According to r²SCAN, Al₄₂C₁₈ON₁₈ (#157) (without spin polarization) has a calculated VBM–CBM gap of 0.00 eV. According to HSE06+D3, Cd₅Te₄Se (#156) has a net magnetic moment μ of 0.00 μ_B/atom. According to r²SCAN, Ce₂W₂Si₂C (#12) has a mean atomic volume of 18.7 Å3/atom. According to r²SCAN, interstitial sulfur in TaMoC (#12) (remark: with the framework broken) has a single-atom sulfur binding energy in the host of -2.60 eV.